Computed values

| formula | space group | system | functional | remark | work function [eV] |
|---|---|---|---|---|---|
| Ga2Cu2ScCa(11-20) slab | P-3m1 | slab thickness = 8.6 Å | HSE06 | - | 3.98 |
| Sn3RuY(100) slab | I4mm | slab thickness = 9.3 Å | HSE06 | doubtful: the cells may differ in a second way, such as a distortion that only some of them made, so their differences needn't come from the stated change | 4.23 |